Calculated properties

## (101)-oriented alpha-cristobalite SiO₂ with 4.9 Q3 Si-OH surface sites per nm², band of the Si-O stretch of OH bonded to Si (mixed with the bend of OH bonded to Si; the lower in wavenumber of 2 such; one mode per cell) at the reacting site after the step Hf-O-H* + SiH3(NiPr2) → Hf-O-SiH3* + HNiPr2 (earlier: HfCl4 binds at O-H and loses Cl as HCl, then H2O replaces the grafted group's Cl with OH, releasing HCl (three times)), computational cell 1.6 nm² in area
GGA-PBEsol results
remark: not checked against measurements; the product may have lower forms
IR intensity per cell from the dynamic dipole normal to the surface: 160 km/mol

## OH-covered monoclinic HfO₂(1̄11) (2.3 terminal OH nm⁻², 2.3 bridging OH nm⁻²), band of the Hf-O stretch of OH bonded to two Hf (mixed with the bend of OH bonded to two Hf; antisymmetric Hf-O stretch of O bonded to four Hf; the higher in wavenumber of 2 such; one mode per cell) at the reacting site after the step O-HfCl3* + H2O → O-HfCl2(OH)* + HCl (earlier: HfCl4 binds at O-H and loses Cl as HCl), computational cell 1.3 nm² in area
GGA-PBEsol results
remark: not checked against measurements; the product may have lower forms; rough, from few k-points
infrared intensity per cell, sum of the two in-plane polarizations: 16 km/mol

## InGaZnO₄ (amorphous, surface OH: 6.9 nm⁻²), band of the Ga-O stretch of O bonded to Al, Ga and In (mixed with the symmetric In-O stretch of O bonded to Al, Ga and In; one mode per cell) at the reacting site after the step O-H* + O-AlMe2* → (O)2AlMe* + CH4 (earlier: AlMe3 monomer binds at O-H and loses Me as CH4), computational cell 1.2 nm² in area
GGA-PBEsol results
remark: not checked against measurements; one small patch, and a learned potential made the glass; another conformer than in r2SCAN+rVV10; the product may have lower forms; rough, from few k-points
infrared intensity per cell, sum of the two in-plane polarizations: 69 km/mol

## bare molybdenum (110) substrate, band of the Al-C stretch of CH3 bonded to Al (mixed with the rock of CH3 bonded to Al; one mode per cell) at the reacting site after the step AlMe2(OiPr) → AlMe(OiPr)* + Me*, computational cell 1.1 nm² in area
rev-vdW-DF2 results
remark: not checked against measurements; the product may have lower forms
IR intensity per cell from the dynamic dipole normal to the surface: 14 km/mol

## hydroxylated α-Al₂O₃(0001) surface with 15.3 bridging OH groups per nm², band of the O-H stretch of hydrogen-bonded OH bonded to two Al and Ti (the higher in wavenumber of 2 such; one mode per cell) at the reacting site after the step O-SiMe3* + TiCl4 → O-TiCl3* + SiMe3Cl (earlier: SiMe3(NMe2) binds at O-H and loses NMe2 as HNMe2), computational cell 1.4 nm² in area
r2SCAN+rVV10 results
remark: not checked against measurements; the product may have lower forms
IR intensity per cell from the dynamic dipole normal to the surface: 2.2 km/mol

## otherwise H-terminated Si(001)-2×1, band of the twist of BH2 bonded to two Si (one mode per cell) at the reacting site after the step BH3(g) → BH2* + H* (at neighbouring atoms of two dimers in one row (bare Si and bare Si)), computational cell 2.4 nm² in area
r2SCAN+rVV10 results
remark: not checked against measurements; the product may have lower forms
IR intensity per cell from the dynamic dipole normal to the surface: 0.0 km/mol

## bare ruthenium (0001) substrate, band of the wag of CH2 bonded to C and two Ru (mixed with the twist of CH2 bonded to C and two Ru; the higher in wavenumber of 2 such; one mode per cell) at the reacting site after the step Et* → CH2=CH2* + H* (earlier: Et is adsorbed alone), computational cell 1.0 nm² in area
r2SCAN+rVV10 results
remark: not checked against measurements; the product may have lower forms
IR intensity per cell from the dynamic dipole normal to the surface: 0.1 km/mol

## NH₂/NH-terminated β-Si₃N₄(101̄0) (4.5 NH₂ nm⁻², 4.5 NH nm⁻²), band of the antisymmetric N-H stretch of weakly hydrogen-bonded NH2 bonded to Si (one mode per cell) at the reacting site after the step N-H* + HfCl4 → N-HfCl3* + HCl, computational cell 1.3 nm² in area
rev-vdW-DF2 results
remark: not checked against measurements; the product may have lower forms
IR intensity per cell from the dynamic dipole normal to the surface: 0.0 km/mol